Computed values

LiInSb (space group F$\bar{4}$3m); r²SCAN; integrated solar absorptance A$_{sol}$ of an optically flat surface 55 %; plasmonic quality factor −ε$_{1}$/ε$_{2}$ at 300 nm 0.37; reflectivity R(λ = 300 nm) 55 %; luminous transmittance in daylight (10 nm film) 24 %
Nb$_{22}$Cd$_{5}$C$_{22}$ (space group I4/mmm); r²SCAN; integrated solar absorptance A$_{sol}$ of an optically flat surface 32 %; plasmonic quality factor −ε$_{1}$/ε$_{2}$ at 633 nm 0.74; reflectivity R(λ = 633 nm) 64 %; polarization contrast in reflectance at 633 nm 14 points; plasma frequency anisotropy ω$_{p}$,mid/ω$_{p}$,max along the principal axes 1; luminous transmittance in daylight (10 nm film) 36 %
Hf$_{3}$CBi (space group Cmcm); r²SCAN; integrated solar absorptance A$_{sol}$ of an optically flat surface 48 %; plasmonic quality factor −ε$_{1}$/ε$_{2}$ at 633 nm 0.00; reflectivity R(λ = 633 nm) 49 %; visible light transmittance of a 10 nm thick film 33 %
Ba$_{3}$Bi$_{4}$I$_{2}$ (space group I4/mmm); r²SCAN; integrated solar absorptance A$_{sol}$ of an optically flat surface 40 %; plasmonic quality factor −ε$_{1}$/ε$_{2}$ at 633 nm 0.73; reflectivity R(λ = 633 nm) 64 %; luminous transmittance in daylight (10 nm film) 77 %; polarization contrast in reflectance at 633 nm 57 points
Y$_{4}$PdTe$_{4}$ (space group P$\bar{4}$3m); r²SCAN; integrated solar absorptance A$_{sol}$ of an optically flat surface 48 %; plasmonic quality factor −ε$_{1}$/ε$_{2}$ at 633 nm 0.33; reflectivity R(λ = 633 nm) 35 %; luminous transmittance in daylight (10 nm film) 75 %; polarization contrast in reflectance at 633 nm 0 points; plasma frequency anisotropy ω$_{p}$,mid/ω$_{p}$,max along the principal axes 1
CaCuIn$_{2}$ (space group Cmcm); r2SCAN+rVV10; integrated solar absorptance A$_{sol}$ of an optically flat surface 39 %; plasmonic quality factor −ε$_{1}$/ε$_{2}$ at 555 nm 0.11; reflectivity R(λ = 555 nm) 59 %; luminous transmittance in daylight (10 nm film) 19 %; polarization contrast in reflectance at 555 nm 8 points; plasma frequency anisotropy ω$_{p}$,mid/ω$_{p}$,max along the principal axes 0.86
ScPtGe (space group Pnma); r²SCAN; integrated solar absorptance A$_{sol}$ of an optically flat surface 49 %; plasmonic quality factor −ε$_{1}$/ε$_{2}$ at 633 nm 0.00; reflectivity R(λ = 633 nm) 44 %
Pd$_{4}$As (space group P$\bar{4}$2$_{1}$c); r²SCAN; integrated solar absorptance A$_{sol}$ of an optically flat surface 39 %; plasmonic quality factor −ε$_{1}$/ε$_{2}$ at 532 nm 0.35; reflectivity R(λ = 532 nm) 57 %; luminous transmittance in daylight (10 nm film) 27 %; polarization contrast in reflectance at 532 nm 2 points